First-principles data

Compound; Symmetry; Case; Functional; Remark; Concentration of defects at which the phonon thermal conductivity at 300 K falls by 10% [cm^-3]; Concentration of defects at which the phonon thermal conductivity at 300 K falls by 50% [cm^-3]
4H-SiC; P63mc; Br on C's site, 4H polytype, hexagonal (h) C site, charge +3, no free-carrier scattering, averaged over directions; r2SCAN + T-matrix and Boltzmann transport; "this method missed its lab check on dopants that give free carriers; the defect's scattering is probably a little low"; 2e+18; 4.7e+19